bare Mo(110), dimethylbis(methylcyclopentadienyl)hafnium adsorbed, 1.12 nm² cell by r2SCAN+rVV10 (remark: the adsorbed molecule has a nearly broken bond) → shortest distance from the molecule's Hf to the surface's Mo 2.79 Å, shortest distance from the molecule's C to the surface's Mo 2.33 Å, shortest distance from the molecule's H to the surface's Mo 1.95 Å, elongation of the molecule's most stretched Hf-C bond on adsorption 57 %, net Bader charge of the adsorbed molecule -1.23 e